| crystal | case | method | remark | result |
|---|---|---|---|---|
| CCC(ads) on Rh(111) | - | rev-vdW-DF2 | - | d_min(C–Rh), adsorbate C to surface Rh 2.00 Å; C-C bond length of the adsorbed species 1.38 Å |
| SiH2F on Si/Ti-terminated Ti5Si3(0001) | - | RPBE//rev-vdW-DF2 | the same calculation in rev-vdW-DF2 missed its lab check; the program warned about an electronic state | reaction energy to form it from the gases HF, SiH4 and H2 -2.47 eV |
| amorphous phase of InGaZnO4 (270 K/ps quench) | O atom (bonded to 1 Ga and 3 Zn; 3.77 Å from the defect) at an O vacancy holding one H (charge -1; as H on metal; the missing O was bonded to 2 In and 2 Ga; nearest metals Ga at 1.8 Å, Ga at 2.3 Å, In at 2.5 Å, Zn at 3.4 Å and In at 3.5 Å) | HSE06 on r2SCAN geometries | such values missed their lab check; a learned potential made the glass; the structure isn't a minimum in HSE06; it may ionize in a larger cell; metals trap two of the electrons, and in HSE06 such forms are almost never as stable as charge +1; includes a lasting rearrangement of the glass | ¹⁷O NMR quadrupolar coupling parameter C_Q 1.56 MHz |
| amorphous In-Ga-Zn oxide (In:Ga:Zn = 1:4:1) | In atom (bonded to 6 O; 3.96 Å from the defect) at an O vacancy holding one H (charge +1; as H on metal; the missing O was bonded to 1 In and 2 Ga; nearest metals Ga at 1.7 Å, Ga at 1.9 Å, In at 2.2 Å, Ga at 3.4 Å and In at 3.4 Å) | r2SCAN meta-GGA | such values missed their lab check, which had only other elements; a learned potential made the glass | ¹¹⁵In quadrupole coupling C_Q (eQV_zz/h) -129 MHz; electric-field-gradient (EFG) asymmetry η 0.39 |
| CCHCHCHC(ads) → CHCHC(ads) + CHC(ads) on Al3Ta(110) with Al termination | - | RPBE//rev-vdW-DF2 | - | transition-state energy relative to the adsorbed reactant 1.76 eV |
| gas-phase dissociative electron attachment e⁻ + VO(OMe)2 → V(OMe)2⁻ + O | - | r2SCAN-D4//ωB97X-D3(BJ) | not checked against measurements | minimum energy thermochemically required for the reaction at 0 K 6.29 eV |
| aniline adsorbed on Ir(111), with a quarter layer of O in fcc hollows (2×2) | intact molecule, surface coverage 0.98 nm^-2 | r2SCAN+rVV10 | not checked against measurements; a bond of the surface opens | adsorption energy, negative when adsorption is favourable -2.12 eV |
| H2S(ads) on bare monoclinic-phase HfO2(-111) | intact molecule, surface coverage 0.76 nm^-2 | RPBE-D3//r2SCAN+rVV10 | not checked against measurements; at best metastable, as a reacted form is lower in r2SCAN+rVV10 | adsorption energy, negative when adsorption is favourable -0.73 eV |